Calculated properties

Task: estimate the HSE06@PBE result for orthorhombic PbGeSiN4 (I212121) (with the lattice vectors of SnGeSiN4).
Answer: theoretical Eg 2.04 eV

Task: estimate the PET-OMat-S (machine-learned potential) result for rhombohedral Ti7CN6 (R-3m) (under uniaxial strain of +1.2% in the [0001] direction).
Answer: average volume per atom 9.8 Å³ per atom

Task: estimate the PBEsol result for monoclinic Zn4Te3S (Cm) (under uniaxial strain of +3% in the [010] direction).
Answer: theoretical Eg^dir 0.558 eV

Task: estimate the PBE result for cubic Li3In (Fm-3m).
Answer: lattice parameter along the a axis 6.646 Å, calculated density 3.070 g/cm3, mean nearest-neighbour (NN) spacing 2.878 Å, shortest In–neighbor distance in the first coordination shell 2.878 Å and longest In–neighbour distance in the first coordination sphere 2.878 Å

Q: What does PBE give for monoclinic Ga3Al3As2Sb4 (Cm) (under biaxial strain of -0.8% in the (100) plane)?
A: The CBM effective mass is 0.11 m0.

Task: estimate the PBEsol result for trigonal HfZr3Ti2N6 (P-3m1).
Answer: average volume per atom 10.9 Å³ per atom

Task: estimate the LDA result for cubic CdS (F-43m) (P = 4 GPa).
Answer: harmonic average of the effective mass of holes over crystal directions 0.287 m0
In experiments on CdS (P63mc) at ambient pressure, the hole mass is 0.8 m_e (300 K).

Task: estimate the rev-vdW-DF2 result for WMo3Te8 (Pmm2) (remark: doubtful).
Answer: harmonic average of the effective mass of holes over crystal directions 1.500 m0

Task: estimate the r2SCAN result for trigonal AgCuAl (P3m1) (P = 6 GPa).
Answer: theoretical Eg 0.00 eV

Q: What does PBEsol give for monoclinic Sc3InN4 (C2/m) (remark: without LO-TO splitting)?
A: The highest-frequency Γ mode without LO–TO splitting is 607 cm⁻¹.

Task: estimate the PBE result for orthorhombic FeCuSi2 (Pmn21) (P = 6 GPa).
Answer: near-Fermi-level density of states (DOS, window half-width ≈ 0.2 eV) 0.563 states/eV per atom

Q: What does rVV10 give for orthorhombic AlB3N2As2 (Pmm2) (remark: without LO-TO splitting)?
A: The highest-frequency Γ mode without LO–TO splitting is 1339 cm⁻¹.